Computed values

formula & space group & case & method & remark & Fermi contact hyperfine parameter a of ¹¹⁵In [MHz] & anisotropic ¹¹⁵In hyperfine interaction constant b (A∥ = a + 2b) [MHz] \\
\hline
zinc-blende InP & F-43m & Ga on P's site, charge -1, spin 1/2, about C1 symmetry, nucleus: In with 1 Ga at 2.52 Å and 3 P at 2.58 to 2.59 Å, 2.52 Å from the atom with the most spin & r²SCAN on HSE06 geometries & the isotropic part lacks core polarization; in a test radical the isotropic part was over 25% off the all-electron value & -100 & -1.62 \\
c-In2O3 & - & Ga_In-N_O associate, charge +2, spin 1/2, on the In site with 6 O at a mean 2.19 Å, about C1 symmetry, nucleus: In with 5 O at 2.16 to 2.18 Å and 1 N at 2.54 Å, 2.54 Å from the atom with the most spin & PBEsol on HSE06 geometries & the isotropic part lacks core polarization & -69.3 & -1.45 \\
InGaZnO4 & P2/m & vacancy of O next to a vacancy of O, Ga and Zn ordered in rows, charge +1, spin 1/2, on the O site with 3 In and 1 Zn at a mean 2.12 Å and the O site with 3 In and 1 Zn at a mean 2.12 Å, about C2h symmetry, nucleus: In with 5 O at 2.12 to 2.20 Å, with the most spin, mean of 2 alike & PBEsol on HSE06 geometries & this charge is never the stable one; the isotropic part lacks core polarization & 963 & 20.9 \\
monoclinic HfO2 & P21/c, #14 & C_O-In_Hf associate, charge 0, spin 1/2, on the O site with 3 Hf at a mean 2.08 Å, about C1 symmetry, nucleus: In with 5 O at 2.05 to 2.42 Å and 1 C at 2.10 Å, part of the defect, 2.1 Å from the atom with the most spin & PBEsol on HSE06 geometries & the isotropic part lacks core polarization & -365 & 5.90 \\